Within r2SCAN, the AgBO4Zn2(102) surface [I-42m] is found to have a surface formation energy of 0.9 J/m2.
the AlGeTe3(0001) surface [R-3] was studied in r²SCAN+D4, where its IP equals 5.6 eV.
Within Boltzmann equation in r²SCAN, pseudobrookite O5Sc2Ti (temperature: 300, grain: 20) is found to have a r2SCAN BTE lattice thermal conductivity at 300 K, averaged over x, y and z of 9.29 W m⁻¹ K⁻¹, a lattice contribution to the thermal conductivity along the least conducting axis at 300 K, calculated by solving the BTE with the r²SCAN functional of 8.32 W m⁻¹ K⁻¹, an anisotropy factor κ_lat(max)/κ_lat(min) at T = 300 K from the BTE with the r2SCAN meta-GGA of 1.18, a r2SCAN BTE mode-averaged phonon linewidth normalized by frequency at 300 K of 2.54 %, a ratio of coherence conductivity κc to total lattice thermal conductivity κL at 300 K (BTE with the r2SCAN functional) of 7.49 % and a mean phonon thermal conductivity κph at 300 K and 20 nm grain size calculated with the r2SCAN functional of 4.09 W m⁻¹ K⁻¹.
Cs2Mg2Te3 [C2/m] was studied in HSE06, where its calculated E_gap equals 2.5 eV.
Within Boltzmann equation in r²SCAN, AgGa2AsSe2 [I-4m2] is found to have a ratio of coherence conductivity κc to total lattice thermal conductivity κL at 300 K (BTE with the r2SCAN functional) of 5.60 %, an anisotropy factor κ_lat(max)/κ_lat(min) at T = 300 K from the BTE with the r2SCAN meta-GGA of 3.00, a lattice contribution to the thermal conductivity along the least conducting axis at 300 K, calculated by solving the BTE with the r²SCAN functional of 0.81 W m⁻¹ K⁻¹, a r2SCAN BTE mode-averaged phonon linewidth normalized by frequency at 300 K of 3.63 % and a r2SCAN BTE lattice thermal conductivity at 300 K, averaged over x, y and z of 1.90 W m⁻¹ K⁻¹.
ordered ZnSe0.75S0.25 [R3m] was studied in Boltzmann equation in the hybrid HSE06, where its off-diagonal share of the lattice thermal conductivity at 300 K in an HSE06 BTE calculation equals 2.00 %, its κL,max/κL,min at 300 K (HSE06, BTE) equals 1.14, its lattice contribution to the thermal conductivity at 300 K, minimized over direction (Boltzmann equation, HSE06 hybrid functional) equals 13.64 W m⁻¹ K⁻¹, its average phonon linewidth as a percentage of frequency at 300 K from a BTE calculation at the HSE06 level equals 1.40 % and its Tr(κph)/3 at 300 K at the HSE06 level equals 14.87 W m⁻¹ K⁻¹.
Within r2SCAN, the CuNi4Se8(100) surface [F-43m] is found to have a WF of 5.4 eV.
Within r²SCAN+U, NiNb2O4(SeO3)2 [P-1] is found to have a largest atomic magnetic moment of 1.72 μB, a saturation magnetisation μ_0M_s of 0.00 T and a ferromagnetic stabilization energy relative to the lowest competing magnetic order of -3 meV per magnetic atom.
MnNiO6Pr2 double perovskite was studied in HSE06, on the structure from r²SCAN+U, where its electronic part of the relative permittivity (εel) equals 5.66.
La2MgTiO6 [P21/c] was studied in HSE06, where its calculated direct band gap equals 4.95 eV.
HgMoO4 (mercury(II) molybdate) [C2/c] was studied in AMSET (on r²SCAN's bands), where its μe in the photodiode equals 11.5 cm2/V·s and its photodiode hole mobility μh equals 5.3 cm2/V·s.
Within DD-r²SCANH with spin-orbit coupling, AsCdIn3Te4 [P1] is found to have a calculated E_gap of 1.3 eV.